Co<sub>3</sub>Ge<sub>3</sub>MoSi (space group P1) by PET-OMat-S (machine-learned potential) → ΔH<sub>f</sub> -0.2 eV atom⁻¹
Al<sub>4</sub>CoCu<sub>4</sub>IrPt<sub>2</sub>Zr<sub>4</sub> (space group I-42m) by SevenNet-0 (machine-learned potential) → ΔH<sub>f</sub> -0.7 eV atom⁻¹
hexagonal BaTiO3 (space group P63/mmc) by DFT-r2SCAN → ΔH<sub>f</sub> -3.4 eV atom⁻¹; vs experiment: BaTiO3 (P4mm): formation enthalpy = -1659.8 kJ/mol (298 K)
Ag<sub>5</sub>Cu<sub>4</sub> (space group Fmm2) by r²SCAN+SOC (remark: doubtful: it includes the strain energy of another functional's geometry) → ΔH<sub>f</sub> 0.1 eV atom⁻¹
Ta5TiC5Si (space group Cm) by r²SCAN+D3(BJ)-ATM+SOC (remark: doubtful: it includes the strain energy of another functional's geometry) → ΔH<sub>f</sub> -0.6 eV atom⁻¹
PbSe<sub>2</sub> (space group Pa-3) by TM (remark: doubtful: it includes the strain energy of another functional's geometry) → ΔH<sub>f</sub> -0.3 eV atom⁻¹
Ag<sub>2</sub>Al<sub>7</sub>Ca<sub>3</sub> (space group R-3m) by r²SCAN-L (remark: doubtful: it includes the strain energy of another functional's geometry) → ΔH<sub>f</sub> -0.3 eV atom⁻¹
Nb<sub>4</sub>O<sub>15</sub>Sr<sub>5</sub> (space group P-3m1) by DFT-PBEsol → ΔH<sub>f</sub> -3.1 eV atom⁻¹
Ti3MoAlCo (space group Amm2) by PET-OMat-S (machine-learned potential) → ΔH<sub>f</sub> -0.3 eV atom⁻¹
AlBaCu<sub>2</sub> (space group P6<sub>3</sub>/mmc) by PET-OMat-S (machine-learned potential) → ΔH<sub>f</sub> -0.2 eV atom⁻¹
Ti3Ir2PdZnIn2 (space group Amm2) by DFT-HSE06 (remark: doubtful: it includes the strain energy of another functional's geometry) → ΔH<sub>f</sub> -0.7 eV atom⁻¹
SSc<sub>6</sub>Se<sub>5</sub> (space group C2/m) by DFT (LDA) (remark: doubtful: it includes the strain energy of another functional's geometry) → ΔH<sub>f</sub> -1.9 eV atom⁻¹